{"compound": "WSnS2Se2", "system": "sheet", "method": "PBEsol", "remark": "doubtful: it includes the strain energy of another functional's geometry", "energy of formation [eV per atom]": -0.27}
{"compound": "Ge3Si5Sn4", "space_group": "Cm", "method": "PET-OMAD-S (machine-learned potential)", "energy of formation [eV per atom]": 0.17}
{"compound": "Si3GeO8", "space_group": "P2", "method": "revPBE", "remark": "doubtful: it includes the strain energy of another functional's geometry", "energy of formation [eV per atom]": -2.09}
{"compound": "AlLiMg6O8", "space_group": "P4/mmm", "method": "PBE", "energy of formation [eV per atom]": -2.68}
{"compound": "ordered In0.75Ga0.25Te", "space_group": "P3m1", "method": "PBEsol+D3", "remark": "doubtful: it includes the strain energy of another functional's geometry", "energy of formation [eV per atom]": -0.28}
{"compound": "BaO6PbSrZr", "space_group": "Pmm2", "method": "PBEsol", "remark": "doubtful: it includes the strain energy of another functional's geometry", "energy of formation [eV per atom]": -2.58}
{"compound": "ordered Ta0.5Nb0.5N", "space_group": "P3m1", "method": "PBEsol", "remark": "doubtful: it includes the strain energy of another functional's geometry", "energy of formation [eV per atom]": -0.88}
{"compound": "AlBi2FeO6", "space_group": "Pmm2", "method": "rev-vdW-DF2", "remark": "not the ground state", "energy of formation [eV per atom]": -1.81}
{"compound": "ordered Sc0.8Al0.2N", "space_group": "R-3m", "method": "optB88-vdW", "remark": "doubtful: it includes the strain energy of another functional's geometry", "energy of formation [eV per atom]": -2.24}
{"compound": "HfO6Sn2Zr", "space_group": "P4/mmm", "method": "LDA", "energy of formation [eV per atom]": -2.85}
{"compound": "MoSSe", "system": "isolated sheet", "method": "SCAN", "energy of formation [eV per atom]": -0.80}
{"compound": "CoFeNiPt", "space_group": "Pmmm", "method": "PET-OMat-S (machine-learned potential)", "energy of formation [eV per atom]": -0.15}
{"compound": "AlGaIn2O6", "space_group": "P-6m2", "method": "PBEsol", "energy of formation [eV per atom]": -2.09}
{"compound": "Al4SSeTe2", "space_group": "P3m1", "method": "PET-OMat-S+D3(BJ) (machine-learned potential)", "energy of formation [eV per atom]": -0.48}
{"compound": "macedonite (O3PbTi)", "method": "PBE", "remark": "doubtful: it includes the strain energy of another functional's geometry", "energy of formation [eV per atom]": -2.30, "observed": "formation enthalpy -1198.7 kJ/mol (macedonite, 298.15 K)"}
{"compound": "InN2Y", "space_group": "P3m1", "method": "RPBE", "energy of formation [eV per atom]": -0.57}